{"formula": "Li2CoSnS4", "sg": "Pc", "case": "Na substituting for Li (site 2 of 2), 1 in 8", "xc": "HSE06", "substitution energy E_sub [eV]": 0.44}
{"formula": "MgPdPtZr", "sg": "F-43m, cubic", "case": "Cu on the Mg site, on 1 of 8 sublattice sites", "xc": "PET-OMat-S (machine-learned potential)", "substitution energy E_sub [eV]": 0.96}
{"formula": "Al₂TaTi", "sg": "P4/mmm, tetragonal", "case": "Ga on the Al site, on 1 of 16 sublattice sites", "xc": "r2SCAN+SOC", "substitution energy E_sub [eV]": 0.02}
{"formula": "δ-molybdenum mononitride", "sg": "P6₃mc, hexagonal", "case": "Ge on the Mo site (site 1 of 2), on 1 of 16 sublattice sites", "xc": "optB88-vdW", "remark": "doubtful: it includes the strain energy of another functional's geometry", "substitution energy E_sub [eV]": 4.24}
{"formula": "Hf₄N₄Zr", "sg": "I4/m, tetragonal", "case": "Na on the Hf site, on 1 of 16 sublattice sites", "xc": "HSE06", "remark": "doubtful: it includes the strain energy of another functional's geometry", "substitution energy E_sub [eV]": 2.39}
{"formula": "In₃O₈P₂", "sg": "I-43d, cubic", "case": "Si on the P site, on 1 of 8 sublattice sites", "xc": "PBEsol", "substitution energy E_sub [eV]": 0.55}
{"formula": "ReSeTe", "case": "S on the Se site (site 1 of 2) in a sheet, on 1 of 12 sublattice sites", "xc": "PBEsol", "substitution energy E_sub [eV]": -0.40}
{"formula": "stannic sulfide (SnS₂)", "sg": "I4₁/amd, tetragonal", "case": "Pd on the Sn site, on 1 of 8 sublattice sites", "xc": "MACE-MPA-0 (machine-learned potential)", "substitution energy E_sub [eV]": 0.88}
{"formula": "Ag₂CdSnTe₄", "sg": "I-42m, tetragonal", "case": "Se on the Te site, on 1 of 16 sublattice sites", "xc": "PET-OMat-S (machine-learned potential)", "substitution energy E_sub [eV]": -0.17}
{"formula": "BiSbZr₆", "sg": "Pm-3, cubic", "case": "As on the Bi site, on 1 of 4 sublattice sites", "xc": "LDA", "remark": "doubtful: it includes the strain energy of another functional's geometry", "substitution energy E_sub [eV]": -0.90}
{"formula": "Al₅Co₂Rh₂Ru", "sg": "Cm, monoclinic", "case": "Ge on the Al site (next to 6 Al, 3 Co, 4 Rh and 1 Ru), on 1 of 15 sublattice sites", "xc": "HSE06", "substitution energy E_sub [eV]": 1.30}
{"formula": "chalcopyrite CuGaSe2", "sg": "I-42d", "case": "Hg substituting for Ga, 1 in 8", "xc": "r2SCAN", "substitution energy E_sub [eV]": 1.49}
{"formula": "Mo₅Nb₄", "sg": "I4/mmm, tetragonal", "case": "Zr on the Nb site, on 1 of 12 sublattice sites", "xc": "PBEsol", "substitution energy E_sub [eV]": 0.35}
{"formula": "HgP2", "sg": "Cm", "case": "Te substituting for P (site 2 of 2), 1 in 24", "xc": "r2SCAN+D3(BJ)", "substitution energy E_sub [eV]": 1.29}
{"formula": "PtTe", "sg": "R-3m", "case": "Na substituting for Pt, 1 in 14", "xc": "HSE06", "remark": "doubtful: it includes the strain energy of another functional's geometry", "substitution energy E_sub [eV]": 1.89}
{"formula": "BaCINO", "sg": "Pnma, orthorhombic", "case": "P on the C site, on 1 of 8 sublattice sites", "xc": "HSE06", "substitution energy E_sub [eV]": 1.35}